| Compound | System | Theory | Remark | Result |
|---|---|---|---|---|
| reaction Ru(EtCp)(dmpd)* → Ru(dmpd)* + (EtCp)* on Ru(0001) precovered with 0.6 dmpd per nm² | 1.59 nm² cell, dmpd: 2,4-dimethylpentadienyl | rev-vdW-DF2 | this method missed its lab check on clean surfaces' barriers; DFT didn't follow the whole path; the saddle is mainly another motion than the bond's breaking | ETS − EIS, with the adsorbed reactant as initial state 1.19 eV |
| decomposition of adsorbed Al(CH3)2Br to adsorbed Al(CH3)Br and adsorbed CH3 on the Mo(321) surface | - | r2SCAN+rVV10//rev-vdW-DF2 | the same calculation in rev-vdW-DF2 missed its lab check; the saddle is mainly another motion than the bond's breaking; further bonds break past the saddle | ETS − EIS, with the adsorbed reactant as initial state 0.07 eV; apparent activation barrier, referenced to the gas-phase reactant -3.22 eV |